Simulation summary

TM predicts that spinel Mg2O4V has a D(E) averaged from about 0.4 eV below to about 0.4 eV above EF of 0.365 states/eV per atom, a spin polarization near EF of 100 % and a maximum atom-resolved spin moment of 0.974 μ_B. r2SCAN+D3(BJ) predicts that the neutral V_C defect (4-fold site) in C4GeSi4Sn [#8] (periodic cell with 30 atoms) has a D(E) averaged from about 0.4 eV below to about 0.4 eV above EF of 0.133 states/eV per atom. MS-B86bl predicts that Al5Ba5In [#187] has a D(E) averaged from about 0.4 eV below to about 0.4 eV above EF of 0.635 states/eV per atom. HISS gives S6Se2Ta3W [#44] a D(E) averaged from about 0.4 eV below to about 0.4 eV above EF of 0.379 states/eV per atom. r2SCAN meta-GGA gives Ag2La3Pt7 [#12] a D(E) averaged from about 0.4 eV below to about 0.4 eV above EF of 0.529 states/eV per atom. r2SCAN+D3(BJ)-ATM gives the Al_Si defect in N2SiTi3 [#194] (site fraction 1/8) a D(E) averaged from about 0.4 eV below to about 0.4 eV above EF of 0.352 states/eV per atom. AM05 predicts that Ba2HfMoO6 [Fm-3m] has a D(E) averaged from about 0.4 eV below to about 0.4 eV above EF of 0.495 states/eV per atom and a maximum atom-resolved spin moment of 0.003 μ_B. r2SCAN+SOC predicts that Ta3Nb8 [C2/m] has a D(E) averaged from about 0.4 eV below to about 0.4 eV above EF of 1.355 states/eV per atom.